{"compound": "B2 YZn", "space_group": "Pm-3m", "method": "r2SCAN", "states at the Fermi level per eV per atom of its element (Y 4d)": 1.47, "states at the Fermi level per eV per atom of its element (Zn 3d)": 0.023}
{"compound": "Ga₅In₂Mg₄", "space_group": "P2/m", "method": "r2SCAN", "states at the Fermi level per eV per atom of its element (In 5s)": 0.096, "states at the Fermi level per eV per atom of its element (In 5p)": 0.39, "states at the Fermi level per eV per atom of its element (Ga 4s)": 0.095, "states at the Fermi level per eV per atom of its element (Ga 4p)": 0.42}
{"compound": "La9In4", "space_group": "I4/m", "method": "r2SCAN", "states at the Fermi level per eV per atom of its element (La 5d)": 1.12, "states at the Fermi level per eV per atom of its element (La 4f)": 0.12, "states at the Fermi level per eV per atom of its element (In 5s)": 0.028, "states at the Fermi level per eV per atom of its element (In 5p)": 0.43}
{"compound": "BiPtTi₆", "space_group": "Pm-3", "method": "r2SCAN", "states at the Fermi level per eV per atom of its element (Ti 3d)": 0.81, "states at the Fermi level per eV per atom of its element (Pt 5d)": 0.11, "states at the Fermi level per eV per atom of its element (Bi 6s)": 0.011, "states at the Fermi level per eV per atom of its element (Bi 6p)": 0.089}
{"compound": "C₆ScTi₅", "space_group": "C2/m", "method": "r2SCAN", "states at the Fermi level per eV per atom of its element (Sc 3d)": 0.15, "states at the Fermi level per eV per atom of its element (Ti 3d)": 0.16, "states at the Fermi level per eV per atom of its element (C 2p)": 0.27}
{"compound": "Ga₃Ir₄La₂Ni", "space_group": "P-4m2", "method": "r2SCAN", "states at the Fermi level per eV per atom of its element (La 5d)": 0.47, "states at the Fermi level per eV per atom of its element (La 4f)": 0.059, "states at the Fermi level per eV per atom of its element (Ni 3d)": 0.99, "states at the Fermi level per eV per atom of its element (Ir 5d)": 0.44, "states at the Fermi level per eV per atom of its element (Ga 4s)": 0.065, "states at the Fermi level per eV per atom of its element (Ga 4p)": 0.37}
{"compound": "Nb3MoIr4", "space_group": "Pmmm", "method": "r2SCAN", "states at the Fermi level per eV per atom of its element (Nb 4d)": 0.86, "states at the Fermi level per eV per atom of its element (Mo 4d)": 0.76, "states at the Fermi level per eV per atom of its element (Ir 5d)": 0.42}
{"compound": "As₂CaCu₄", "space_group": "P4₂/mnm", "method": "r2SCAN", "states at the Fermi level per eV per atom of its element (Ca 3d)": 0.13, "states at the Fermi level per eV per atom of its element (Cu 3d)": 0.091, "states at the Fermi level per eV per atom of its element (As 4s)": 0.026, "states at the Fermi level per eV per atom of its element (As 4p)": 0.27}
{"compound": "FeIn₂O₈Te", "space_group": "Cmmm", "method": "r²SCAN+U", "states at the Fermi level per eV per atom of its element (Fe 3d)": 0.11, "states at the Fermi level per eV per atom of its element (In 5s)": 0.004, "states at the Fermi level per eV per atom of its element (In 5p)": 0.005, "states at the Fermi level per eV per atom of its element (Te 5s)": 0.002, "states at the Fermi level per eV per atom of its element (Te 5p)": 0.003, "states at the Fermi level per eV per atom of its element (O 2p)": 0.14}
{"compound": "LuO₆Pa₂", "space_group": "Immm", "method": "r2SCAN", "states at the Fermi level per eV per atom of its element (Lu 5d)": 0.049, "states at the Fermi level per eV per atom of its element (Lu 4f)": 0.001, "states at the Fermi level per eV per atom of its element (Pa 6d)": 0.062, "states at the Fermi level per eV per atom of its element (Pa 5f)": 1.35, "states at the Fermi level per eV per atom of its element (O 2p)": 0.017}
{"compound": "BNbOs", "space_group": "Pbam", "method": "r2SCAN", "states at the Fermi level per eV per atom of its element (Nb 4d)": 0.51, "states at the Fermi level per eV per atom of its element (Os 5d)": 0.37, "states at the Fermi level per eV per atom of its element (B 2p)": 0.081}
{"compound": "As₂InPt₇", "space_group": "I4/mmm", "method": "r2SCAN", "states at the Fermi level per eV per atom of its element (Pt 5d)": 0.24, "states at the Fermi level per eV per atom of its element (In 5s)": 0.094, "states at the Fermi level per eV per atom of its element (In 5p)": 0.13, "states at the Fermi level per eV per atom of its element (As 4s)": 0.047, "states at the Fermi level per eV per atom of its element (As 4p)": 0.22}
{"compound": "Mg2Ir2Ge3", "space_group": "C2/m", "method": "r2SCAN", "states at the Fermi level per eV per atom of its element (Ir 5d)": 0.26, "states at the Fermi level per eV per atom of its element (Ge 4s)": 0.040, "states at the Fermi level per eV per atom of its element (Ge 4p)": 0.23}
{"compound": "NdZn₂", "space_group": "Imma", "method": "r2SCAN", "states at the Fermi level per eV per atom of its element (Nd 5d)": 1.47, "states at the Fermi level per eV per atom of its element (Zn 3d)": 0.014}
{"compound": "IrRuSc₄", "space_group": "P4/mmm", "method": "r2SCAN", "states at the Fermi level per eV per atom of its element (Sc 3d)": 0.59, "states at the Fermi level per eV per atom of its element (Ru 4d)": 0.20, "states at the Fermi level per eV per atom of its element (Ir 5d)": 0.58}
{"compound": "Ba₂CaPt", "space_group": "Pnna", "method": "r2SCAN", "states at the Fermi level per eV per atom of its element (Ba 5d)": 0.47, "states at the Fermi level per eV per atom of its element (Ca 3d)": 0.20, "states at the Fermi level per eV per atom of its element (Pt 5d)": 0.025}